Simulation summary

| Crystal | Symmetry | System | Theory | Result |
|---|---|---|---|---|
| HfSiO4 | I41/amd, no. 141 | Sn incorporated on the Hf sublattice, N↑ − N↓ equivalent to 1 μB at q = +1 and 0 μB at q = 0 | HSE06 hybrid DFT | (0/+) defect level above the top of the valence band 0.06 eV; (0/+) defect level below the bottom of the conduction band 7.18 eV |
| HfN | Fm-3m, no. 225 | migration of the Ge interstitial | r2SCAN meta-GGA | Bader charge of Ge in the lowest-energy configuration -1.00 e; Ge magnetic moment in the lowest-energy configuration 0 Bohr magnetons; ground-state relaxation volume 24.9 Å³; minimum Ge-N distance in the ground state 1.84 Å |